Co$_2$Fe$_4$MnPt [P4/mmm] | optB88-vdW (remark: doubtful: it includes the strain energy of another functional's geometry) | Fe$_4$Co$_3$Pt–Fe$_4$Mn$_3$Pt mixing energy (P4/mmm endmembers as reference) 7.271 meV atom⁻¹